Computed values

| Formula | Space group | System | Method | Remark | Result | experiment |
|---|---|---|---|---|---|---|
| ordered Si0.375Ge0.625 | P-43m | neutral V_Ge defect (next to 4 Ge), 32-atom supercell | r²SCAN | - | mean outward displacement of first-shell atoms from the defect site -0.134 Å; maximum host-atom displacement 0.134 Å | - |
| GaInO3 | R-3 | neutral V_In defect, 40-atom supercell | r²SCAN | - | net spin magnetisation per cell 3 μ_B; maximum local spin moment 0.631 μ_B | - |
| Al4As3P | P-43m | neutral P vacancy, 32-atom cell | TPSS | - | net spin magnetisation per cell 1 μ_B; maximum local spin moment 0.041 μ_B | - |
| Li2ClI | R-3m | neutral I vacancy, 28-atom cell | LDA | - | net spin magnetisation per cell 1 μ_B; maximum local spin moment 0.018 μ_B | - |
| alpha-elemental tin(110) surface | Fd-3m | slab thickness 7.1 Å, H-passivated | r²SCAN | - | E_surf with the bulk solid and H2 molecules as reference states 0.489 J/m^2 | - |
| defect chalcopyrite ZnGa2S4 | I-4 | Si substituting for Ga (site 1 of 2), 1 in 10 | GGA-PBE | - | substitution energy E_sub 2.1 eV | - |
| Mo2HfSi6 | C222 | - | rev-vdW-DF2 | doubtful: it includes the strain energy of another functional's geometry | ΔHf -0.4 eV atom⁻¹ | - |
| ordered Mg0.6Zn0.4O | C2/m | Al_Zn defect, 1 out of 6 | GGA-PBEsol | - | unit-cell edge length a 9.973 Å; cell parameter along the b axis 3.004 Å; c 7.350 Å; average distance from the dopant site to its 6 nearest neighbors 1.976 Å; relative variation of the volume per atom 0.956 % | - |
| GeFe2O4 | I41/amd | Sb_Ge defect, 1 out of 4 | GGA-PBEsol | - | unit-cell edge length a 5.965 Å; c 8.463 Å; average distance from the dopant site to its 4 nearest neighbors 2.059 Å; relative variation of the volume per atom 3.753 % | - |
| Co6MgSi2Ge4 | P-6m2 | - | RPBE | - | mean density of states in a window of roughly ±0.4 eV centred on EF 0.513 states/eV per atom | - |
| ordered In0.75Ga0.25Sb(010) surface | Cm | film thickness 9.2 Å | GGA-PBE | - | surface energy 0.3 J/m^2 | - |
| TiSTe | P3m1 | sheet, 4 layers | GGA-PBEsol | doubtful | mean density of states in a window of roughly ±0.2 eV centred on EF 0.404 states/eV per atom | - |
| HfGeO4 | Pmn21 | V substituting for Hf, 1 in 4 | rVV10 | - | calculated largest energy gap near the Fermi level 1.030 eV; calculated energy gap between occupied and unoccupied states 0.171 eV | - |
| RhIr3O8 | Cmmm | N substituting for O (site 2 of 3), 1 in 16 | GGA-PBE | - | mean density of states in a window of roughly ±0.4 eV centred on EF 0.454 states/eV per atom | - |
| Sn3HfSe8 | P-3m1 | two-dimensional crystal, 3L | HSE06@PBE | - | VBM depth below vacuum 6.4 eV | - |
| ordered ZnS0.5Te0.5 | R3m | Br_Te defect, 1 out of 7 | GGA-PBEsol | - | unit-cell edge length a 4.052 Å; c 19.87 Å; average distance from the dopant site to its 4 nearest neighbors 2.691 Å; relative variation of the volume per atom 0.686 % | - |
| CdSe | Fm-3m | (001) surface, 11.5 Å film | GGA-PBEsol | doubtful | mean density of states in a window of roughly ±0.2 eV centred on EF 0.182 states/eV per atom | - |
| zinc tin diarsenide(11-20) surface | P3m1 | film thickness 4.2 Å | GGA-PBE | - | average nearest-neighbor distance 2.476 Å; slab thickness between the outermost nuclei 2.739 Å; closest atom–atom distance 2.418 Å | - |
| Al5AgTa2 | P4/mmm | - | revPBE | - | mean density of states in a window of roughly ±0.4 eV centred on EF 0.523 states/eV per atom | - |
| ordered InSe0.5S0.5 | Pmn21 | neutral Se_In defect (next to 1 In and 3 S), 32-atom supercell | GGA-PBEsol | - | mean outward displacement of first-shell atoms from the defect site 0.097 Å; maximum host-atom displacement 0.471 Å | - |
| CuCo2 | P2/m | - | EAM (force field) | - | softest optical mode frequency at q = 0 (negative if unstable) 106.5 cm^-1 | - |
| CaLiP | P-62m | - | GGA-PBEsol | - | mean atomic volume 19 Å³ per atom | - |
| AlGa2P3 | I-4m2 | - | GGA-PBEsol | - | mean atomic volume 20 Å³ per atom | - |
| antimony(III) selenide | Pnma | two-dimensional crystal, 1L nanosheet | LDA | - | calculated band gap 0.7 eV | bulk Sb2Se3 (Pnma): band gap 1.2 eV (300 K) |